{"compound": "initially bare Si(100), with buckled dimers (p(2×2)), then modified (added F: 6.8 per nm²)", "system": "recoil ejection of F from the surface, kick along the outward normal to the F atom, which has 1 F-Si bond to the surface and is outermost, 1.18 nm² cell at 0 K", "method": "r2SCAN", "remark": "this method missed its lab check on differences between elements' cohesive energies", "energy to remove a neutral F atom to infinity without relaxation [eV]": 5.72}